Computed values

HfZrV4 in F-43m, neutral Hf vacancy, 24-atom cell
functional: HSE06
DOS within ~0.4 eV of EF: 0.931 states/eV per atom

Nb14 Pt1 Ru1 in #65
functional: r2SCAN-L
DOS within ~0.4 eV of EF: 0.975 states/eV per atom

Al1 Fe2 Pd8 in #12
functional: PBEsol
DOS within ~0.4 eV of EF: 0.744 states/eV per atom
DOS spin polarization near EF: -41.02 %
isotropic shear modulus μ (Hill approximation): 63.56 GPa
VRH-averaged elastic modulus E: 171.7 GPa
max. atomic spin moment ms: 3.193 μ_B
ν_VRH: 0.350

L12 Ni₃Si, zinc incorporated on the nickel sublattice (Zn_Ni), site fraction 1/24
functional: optB86b-vdW
DOS within ~0.4 eV of EF: 0.471 states/eV per atom